Simulation summary

With MACE-MPA-0 (machine-learned potential), we obtain for CoRh$_{2}$Ti$_{2}$Zr (I4mm, No. 107) a transverse speed of sound in a polycrystal of 2.114 km/s and an elastic Debye temperature of 285.9 K.
Calculations on Pt$_{4}$Rb$_{2}$S$_{3}$Se$_{3}$ (P1, No. 1) with PET-OMat-S+D3(BJ) (machine-learned potential) yield a transverse speed of sound in a polycrystal of 1.494 km/s and an elastic Debye temperature of 170.2 K.